DFT results

Task: estimate the r²SCAN result for a single oxygen impurity atom in Ti3AlC2 MAX phase.
Answer: enthalpy of solution of O substituting for C -5.78 eV, ΔH_sol(O on C site) at saturation -0.26 eV and relaxation volume of O on the C site -2.4 Å^3

Task: estimate the r²SCAN result for a single oxygen impurity atom in Hf2TiC3 (P-3m1).
Answer: enthalpy of solution of O substituting for C -5.50 eV, ΔH_sol(O on C site) at saturation -0.21 eV and relaxation volume of O on the C site -0.3 Å^3